Simulation summary

r²SCAN gives the (010) surface of NiIn2 (Fddd) (4.7 Å film) a density of states within about 0.2 eV of the Fermi energy of 0.666 states/eV per atom.
r²SCAN gives the point defect Mn_Au in BaLaAuTe3 (Cmcm) (on 1 of 6 sublattice sites) a substitutional energy of 0.1 eV.
optB86b-vdW predicts that a (11-20)-oriented surface of Pb2SnSeTe2 (P3m1) (6.7 Å thick film) has an ionization energy of 4.7 eV.
HISS+SOC gives a (001) thin film of AuIn (thickness ≈ 13 Å, Sn substituted for the outermost In) a work function Φ of 4.6 eV.
PBEsol gives the point defect Ti_Zr in ZrTa3Nb4 (P4/mmm) (on 1 of 4 sublattice sites) a density of states within about 0.4 eV of the Fermi energy of 1.461 states/eV per atom.
r²SCAN gives a neutral Si-on-Au antisite in YAuSi (P-6m2) (36-atom cell) an average outward displacement of the defect's nearest neighbors of -0.010 Å and a largest displacement magnitude among host-lattice atoms of 0.081 Å.
r²SCAN predicts that a (110)-oriented surface of LaTaO4 (Cmc2_1) (7.6 Å thick film) has a surface energy of 1.0 J m⁻².
r²SCAN predicts that a neutral Ti vacancy (8-fold site) in Ti3Co5B2 (P4/mbm) (40-atom cell, from the pure elements) (remark: doubtful) has a formation enthalpy of 3.3 eV.
HSE06 predicts that a (10-10)-oriented surface of Mg6Rh2Pd (P-3m1) (7.8 Å thick film) has a work function Φ of 3.8 eV.
PBEsol+DMFT gives La2Cu2O5 (Cm) a largest screened d-shell local moment in the paramagnetic phase of 0.919 μ_B and a largest instantaneous d-electron local moment of 0.982 μ_B.
PBEsol+DMFT gives the point defect Sb_Ge (site 3 of 3) in ScMn6Ge6 (P6/mmm) (on 1 of 18 sublattice sites) a largest screened d-shell local moment in the paramagnetic phase of 1.894 μ_B and a largest instantaneous d-electron local moment of 2.600 μ_B.
HSE06 gives the point defect N_O in AuBiOS (Cmme) (12.5% N-doped) a density of states within about 0.4 eV of the Fermi energy of 0.105 states/eV per atom.
PBEsol predicts that a (100) thin film of TiVAl2 (t_film ≈ 8 Å, surface ∥ parent {110}_tet, In replacing the outermost Al) has a work function Φ of 4.3 eV.
r²SCAN gives the point defect Al_B in Ni2B (I4/mcm) (25% Al-doped) (remark: doubtful: the k-mesh, or the interpolation on it, may be too coarse) a density of states within about 0.4 eV of the Fermi energy of 0.632 states/eV per atom.
HISS gives a (010)-oriented surface of Zr5In (Cmmm) (6.8 Å thick film) a work function Φ of 3.6 eV.
BEEF-vdW gives the point defect Al_Si (site 1 of 4) in HfW2TiSi4 (Pm) (on 1 of 16 sublattice sites) (remark: doubtful: it includes the strain energy of another functional's geometry) a substitutional energy of 0.6 eV.
PBEsol gives the point defect Cu_Ge in MnGaGe (P4/nmm) (on 1 of 8 sublattice sites) a density of states within about 0.4 eV of the Fermi energy of 0.436 states/eV per atom, a DOS spin polarization near EF of -21.61 % and a largest atomic spin magnetic moment of 2.014 μ_B.
r²SCAN gives a (10-11)-oriented surface of Ti2Cr2C3 (R-3m) (7.6 Å thick film) a density of states within about 0.2 eV of the Fermi energy of 0.580 states/eV per atom, a DOS spin polarization near EF of 18.42 % and a largest atomic spin magnetic moment of 1.658 μ_B.
HSE12 predicts that a (11-20)-oriented surface of BeHgS2 (R3m) (5.6 Å thick film) has an electron affinity (EA) of 3.6 eV.
HSE06 predicts that the neutral point defect V_Zr in ZrTi5C6 (P4/mmm) (cell size N_atoms = 48) has a density of states within about 0.4 eV of the Fermi energy of 0.147 states/eV per atom.
r2SCANh gives the neutral point defect V_Se (site 4 of 7) in HfSn3SSe7 (P3m1) (cell size N_atoms = 36) a calculated width of the largest electronic gap close to EF of 1.138 eV and a calculated HOMO-LUMO gap of 1.138 eV.
PBEsol gives the point defect Si_C (site 2 of 2) in W4C3 (I4/mmm) (on 1 of 15 sublattice sites) a substitutional energy of 3.2 eV.
r²SCAN predicts that a (100)-oriented surface of CaCoSi (P4/nmm) (17.4 Å thick film) has a density of states within about 0.2 eV of the Fermi energy of 0.664 states/eV per atom.
SevenNet-0 (machine-learned potential) gives the point defect Sb_S (site 6 of 8) in Ta2WVS8 (P3m1) (on 1 of 24 sublattice sites) (remark: doubtful: it includes the strain energy of another functional's geometry) a substitutional energy of 1.2 eV.